DFT results

Q: What does PBE+U give for VP2O7 in P21 (remark: the magnetic order is undecided)?
A: The largest atomic moment is 0.82 μB, the magnetisation is 0.09 T and the lead of parallel spins over the best other order is 0.0 meV per magnetic atom.

Task: estimate the r²SCAN result for Gd<sub>3</sub>InO<sub>6</sub> (gadolinium indium oxide) in C2/m, #12.
Answer: calculated least direct gap 3.45 eV